DFT-HSE06 gives arsenic on a lattice site adjacent to a fluorine interstitial in diamond cubic elemental silicon in Fd-3m (charge +1, spin 1/2, about Cs symmetry, nucleus: Si with 3 Si at 2.34 to 2.35 Å and 1 As at 2.39 Å, 3.44 Å from the atom with the most spin) (remark: this charge is never the stable one; probably depends on the cell's size; the isotropic part lacks core polarization) a ²⁹Si HFC A_xx (principal value of smallest magnitude) of -21.8 MHz, an intermediate-magnitude principal value of the ²⁹Si hyperfine tensor of -22.4 MHz and a largest-magnitude principal component of A(²⁹Si) of -22.8 MHz.